Simulation summary

* monoclinic In$_4$AlAs$_2$Sb$_3$ (#8), neutral antimony-on-arsenic antisite (Sb$_{As}$) (next to 3 Al and 1 In), supercell size: 30 atoms, reference: pure elements: DFT (PBEsol) formation energy 0.12 eV